Calculated properties

| Crystal | Case | Functional | Remark | Result |
|---|---|---|---|---|
| perovskite-type CaTiO₃ | (001) film at -3% biaxial strain, space group Pm, pseudocubic axes a ≤ b, single domain at 0 K and fixed strain | DFT-LDA | the same calculation in r2SCAN+rVV10 missed its lab check; the cell is polar, so this may be a frozen ferroelectric's response; r2SCAN+rVV10 overestimates undoped CaTiO3's permittivity | average static permittivity ⟨ε_s⟩ 51.9; out-of-plane ε(0) 54.1; static dielectric tensor component ε_aa 49.1; static dielectric constant along b 52.4; static relative permittivity along the c axis 54.1 |
| polar orthorhombic (Pca21) Hf₀.₂₅Zr₀.₇₅O₂ with Ca on 3.12% of the cation sites and compensating vacancies on 1.56% of the O sites | zero pressure, one Zr₂₄Hf₇CaO₆₃ SQS | HSE06 hybrid DFT | - | tr(ε^S)/3 (static, relative) 23.9; static dielectric constant for E ∥ a (long axis), clamped cell 20.4; constant-strain static dielectric constant, b-axis component 25.2; ε_c at fixed strain (static, polar axis) 26.1 |
| polar orthorhombic (Pca21) Hf0.5Zr0.5O2 with Mg on 6.25% of the cation sites and compensating vacancies on 3.12% of the O sites | (001) film at +2% biaxial strain, one quasi-random Hf15Zr15Mg2O62 cell | GGA-PBEsol | not checked against measurements | tr(ε^S)/3 (static, relative) 26.4; κ along the surface normal of the film (static, fixed strain) 27.8; ε_∞ (mean) 5.15; static dielectric constant for E ∥ a (long axis), clamped cell 22.3; constant-strain static dielectric constant, b-axis component 29.1; ε_c at fixed strain (static, polar axis) 27.8 |
| P21/c ZrO₂ with 6.25% of the cations replaced by Ce | epitaxially strained to the (001) plane of the polar phase at -3% biaxial strain, in its own lowest-energy orientation, single Zr₃₀Ce₂O₆₄ SQS | GGA-PBEsol | not checked against measurements; the monoclinic phase is strongly distorted | tr(ε^S)/3 (static, relative) 21.2; ε_⊥ at constant strain (long axis ∥ film normal, twofold axis in the film plane) 19.2; ε_∞ (mean) 5.45; smallest principal static relative permittivity, strain-clamped 18.8; intermediate principal component of the static permittivity tensor (clamped) 20.0; largest principal static ε_r at constant strain 24.6 |
| monoclinic (P21/c) ZrO2 with Al on 6.25% of the cation sites and compensating vacancies on 1.56% of the O sites | clamped to the polar phase's (001) plane at -1% biaxial strain, in its own lowest orientation, one quasi-random Zr30Al2O63 cell | r²SCAN+rVV10 | not checked against measurements | tr(ε^S)/3 (static, relative) 18.9; ε_⊥ at constant strain (long axis ∥ film normal, twofold axis in the film plane) 16.2; ε_∞ (mean) 4.79; smallest principal static relative permittivity, strain-clamped 15.8; intermediate principal component of the static permittivity tensor (clamped) 19.9; largest principal static ε_r at constant strain 21.0 |
| Si-doped polar orthorhombic HfO₂ (Pca2₁) with Si on 6.25% of cation sites | (111) film, equibiaxial strain -1%, one SQS realization, cell contents Hf₃₀Si₂O₆₄ | GGA-PBEsol | not checked against measurements | tr(ε^S)/3 (static, relative) 24.0; κ along the surface normal of the film (static, fixed strain) 23.8; ε_∞ (mean) 5.03; static dielectric constant for E ∥ a (long axis), clamped cell 19.9; constant-strain static dielectric constant, b-axis component 26.6; ε_c at fixed strain (static, polar axis) 25.4 |
| HfO₂ in the tetragonal P42/nmc structure with Sc replacing 6.25% of the cations and F replacing 3.12% of the anions | zero pressure, one Hf₃₀Sc₂O₆₂F₂ SQS | HSE06 hybrid DFT | the same calculation in r2SCAN+rVV10 missed its lab check | tr(ε^S)/3 (static, relative) 68.6; smallest principal static relative permittivity, strain-clamped 18.0; intermediate principal component of the static permittivity tensor (clamped) 57.8; largest principal static ε_r at constant strain 129.9 |
| Hf₀.₅Zr₀.₅O₂ in the tetragonal P42/nmc structure with V replacing 6.25% of the cations and N replacing 3.12% of the anions | zero pressure, one Hf₁₅Zr₁₅V₂O₆₂N₂ SQS | r2SCAN meta-GGA | the same calculation in r2SCAN+rVV10 missed its lab check; the tetragonal cell is distorted, and is tetragonal only on average; the cell is held, and may deform if free; the atoms moved further after the cell was relaxed, which leaves some stress | tr(ε^S)/3 (static, relative) 51.4; smallest principal static relative permittivity, strain-clamped 19.4; intermediate principal component of the static permittivity tensor (clamped) 62.0; largest principal static ε_r at constant strain 72.8 |
| Pca2_1 ZrO₂:(La,Ti) with 6.25% La and 3.12% Ti on the cation sublattice and 1.56% charge-compensating V_O on the O sublattice | zero pressure, one Zr₂₉La₂TiO₆₃ SQS | DFT-LDA | - | tr(ε^S)/3 (static, relative) 27.1; static dielectric constant for E ∥ a (long axis), clamped cell 22.9; constant-strain static dielectric constant, b-axis component 28.3; ε_c at fixed strain (static, polar axis) 30.0 |
| anatase TiO2 with 2 Ta for Ti and 2 N for O in 8 formula units | lowest arrangement found, stress-free, space group P2221, the ideal anatase cell's axes a ≤ b, single domain at 0 K and fixed strain | DFT-LDA | the same calculation in r2SCAN+rVV10 missed its lab check | average static permittivity ⟨ε_s⟩ 46.5; static dielectric tensor component ε_aa 56.5; static dielectric constant along b 56.5; static relative permittivity along the c axis 26.6 |
| monoclinic (P21/c) HfO2 with In on 3.12% of the cation sites and Nb on 3.12% of the cation sites | stress-free, one quasi-random Hf30InNbO64 cell | GGA-PBEsol | - | tr(ε^S)/3 (static, relative) 18.7; smallest principal static relative permittivity, strain-clamped 15.3; intermediate principal component of the static permittivity tensor (clamped) 19.4; largest principal static ε_r at constant strain 21.5 |
| bismuth-doped HfO₂, monoclinic P21/c polymorph, 12.5% cation-site substitution, 3.12% of O sites vacant as compensation | zero pressure, one Hf₂₈Bi₄O₆₂ SQS | r²SCAN+rVV10 | - | tr(ε^S)/3 (static, relative) 19.9; smallest principal static relative permittivity, strain-clamped 16.3; intermediate principal component of the static permittivity tensor (clamped) 20.0; largest principal static ε_r at constant strain 23.3 |
| La-doped anatase TiO₂ with 2 La substituting for Ti and 1 oxygen vacancy per 12 formula units | lowest-energy arrangement identified, zero stress, space group P1, ideal anatase setting with a ≤ b, monodomain, clamped (constant-strain) response at 0 K | r²SCAN+rVV10 with PBEsol's Born charges and ε∞ | this method missed its lab check; the anatase cell is partly reconstructed | average static permittivity ⟨ε_s⟩ 26.7; static dielectric tensor component ε_aa 30.0; static dielectric constant along b 27.6; static relative permittivity along the c axis 22.5 |
| monoclinic (P21/c) Hf0.5Zr0.5O2 with Al on 12.5% of the cation sites and compensating vacancies on 3.12% of the O sites | stress-free, one quasi-random Hf14Zr14Al4O62 cell | HSE06 hybrid DFT | - | tr(ε^S)/3 (static, relative) 17.9; smallest principal static relative permittivity, strain-clamped 15.3; intermediate principal component of the static permittivity tensor (clamped) 19.0; largest principal static ε_r at constant strain 19.5 |
| polar orthorhombic (Pca21) ZrO2 with Ca on 3.12% of the cation sites and compensating vacancies on 1.56% of the O sites | (001) film at -3% biaxial strain, one quasi-random Zr31CaO63 cell | r2SCAN meta-GGA | not checked against measurements | tr(ε^S)/3 (static, relative) 23.6; κ along the surface normal of the film (static, fixed strain) 27.6; ε_∞ (mean) 4.98; static dielectric constant for E ∥ a (long axis), clamped cell 19.9; constant-strain static dielectric constant, b-axis component 23.4; ε_c at fixed strain (static, polar axis) 27.6 |
| t-phase Hf₀.₅Zr₀.₅O₂ (P42/nmc) with 9.38% Zn (cation-site basis) and 4.69% compensating O vacancies (O-site basis) | zero pressure, one Zr₁₅Hf₁₄Zn₃O₆₁ SQS | GGA-PBEsol | the same calculation in r2SCAN+rVV10 missed its lab check; the tetragonal cell is distorted, and is tetragonal only on average | tr(ε^S)/3 (static, relative) 27.1; smallest principal static relative permittivity, strain-clamped 24.6; intermediate principal component of the static permittivity tensor (clamped) 27.2; largest principal static ε_r at constant strain 29.4 |
| tetragonal (P42/nmc) HfO2 with Y on 12.5% of the cation sites and compensating vacancies on 3.12% of the O sites | clamped to the polar phase's (111) plane at 0% biaxial strain, in its own lowest orientation, one quasi-random Hf28Y4O62 cell | DFT-LDA | the same calculation in r2SCAN+rVV10 missed its lab check; the tetragonal cell is distorted, and is tetragonal only on average | tr(ε^S)/3 (static, relative) 30.4; out-of-plane static permittivity at fixed strain, fourfold axis about 55° from the film normal 27.2; smallest principal static relative permittivity, strain-clamped 26.9; intermediate principal component of the static permittivity tensor (clamped) 29.1; largest principal static ε_r at constant strain 35.1 |
| 8-formula-unit perovskite CaTiO₃ cell containing 2 Y in place of Ti and 1 vacant O site | lowest-energy config. found, stress = 0, SG P1, pseudocubic a ≤ b ≤ c, single domain, 0 K, const. strain | GGA-PBEsol | the same calculation in r2SCAN+rVV10 missed its lab check; the cell is polar, so this may be a frozen ferroelectric's response; r2SCAN+rVV10 overestimates undoped CaTiO3's permittivity | average static permittivity ⟨ε_s⟩ 33.3; static dielectric tensor component ε_aa 45.3; static dielectric constant along b 30.9; static relative permittivity along the c axis 23.8 |
| t-phase Hf₀.₅Zr₀.₅O₂ (P42/nmc) with 12.5% Sc (cation-site basis) and 3.12% compensating O vacancies (O-site basis) | zero pressure, one Hf₁₄Zr₁₄Sc₄O₆₂ SQS | r²SCAN+rVV10 | this method missed its lab check | tr(ε^S)/3 (static, relative) 41.0; smallest principal static relative permittivity, strain-clamped 20.1; intermediate principal component of the static permittivity tensor (clamped) 48.8; largest principal static ε_r at constant strain 54.2 |
| polar orthorhombic (Pca21) HfO₂ with Ba on 9.38% of the cation sites and compensating vacancies on 4.69% of the O sites | zero pressure, one Hf₂₉Ba₃O₆₁ SQS | GGA-PBEsol | a more distorted form of the stress-free polar phase is lower | tr(ε^S)/3 (static, relative) 23.7; static dielectric constant for E ∥ a (long axis), clamped cell 21.7; constant-strain static dielectric constant, b-axis component 24.7; ε_c at fixed strain (static, polar axis) 24.5 |
| scandium-doped Hf₀.₇₅Zr₀.₂₅O₂, monoclinic P21/c polymorph, 6.25% cation-site substitution, 1.56% of O sites vacant as compensation | zero pressure, one Hf₂₃Zr₇Sc₂O₆₃ SQS | GGA-PBEsol | - | tr(ε^S)/3 (static, relative) 18.5; smallest principal static relative permittivity, strain-clamped 15.5; intermediate principal component of the static permittivity tensor (clamped) 19.2; largest principal static ε_r at constant strain 20.9 |
| polar orthorhombic (Pca21) Hf0.5Zr0.5O2 with Sr on 6.25% of the cation sites and compensating vacancies on 3.12% of the O sites | stress-free, one quasi-random Hf15Zr15Sr2O62 cell | r2SCAN meta-GGA | - | tr(ε^S)/3 (static, relative) 24.1; static dielectric constant for E ∥ a (long axis), clamped cell 21.7; constant-strain static dielectric constant, b-axis component 24.3; ε_c at fixed strain (static, polar axis) 26.2 |
| substoichiometric polar Pca2_1 HfO₂ with uncompensated oxygen vacancies occupying 4.69% of the O sublattice | no applied stress or strain, modeled with a Hf₃₂O₆₁ cell | r2SCAN meta-GGA | not checked against measurements | tr(ε^S)/3 (static, relative) 22.0; ε_∞ (mean) 5.31; static dielectric constant for E ∥ a (long axis), clamped cell 20.0; constant-strain static dielectric constant, b-axis component 23.9; ε_c at fixed strain (static, polar axis) 22.1 |
| perovskite-type SrZrO₃ | (001) film, biaxial ε_∥ = +3%, SG Pnma, pc axes a ≤ b, monodomain, 0 K, const. strain | r²SCAN+rVV10 with PBEsol's Born charges and ε∞ | not checked against measurements | average static permittivity ⟨ε_s⟩ 60.3; out-of-plane ε(0) 31.0; static dielectric tensor component ε_aa 75.0; static dielectric constant along b 75.0; static relative permittivity along the c axis 31.0 |